First-principles data

With r²SCAN+rVV10, we obtain for a Pca2_1 HfO2 (001) slab in vacuum (6 cation layers) (polar axis along c, 1×2 cell of 52 Å² with 1 Ca on Hf sites in the middle layers, 1 O vacancy, and 2 each of OH⁻ added on the positive face and H⁺ on the negative face) (remark: not checked against measurements) an ECN_av(Ca) of 5.6, an average bond length around calcium of 2.283 angstrom, an average Bader effective charge of Ca of 1.58 e, a d_min(Ca–V_O) of 1.98 angstrom and a mean change in the vectors of bonds distant from the dopant sites of 0.10 angstrom. With r²SCAN+rVV10, we obtain for a cubic MgO (100) slab model (rock salt, Fm-3m, 7 cation layers, no substrate) (3×3 cell, bare, doped with 1 Ca for Mg per 79 Å² cell, dopants in the middle layers) (remark: not checked against measurements) an ECN_av(Ca) of 6.0, an average bond length around calcium of 2.208 angstrom, an average Bader effective charge of Ca of 1.46 e and a mean change in the vectors of bonds distant from the dopant sites of 0.01 angstrom.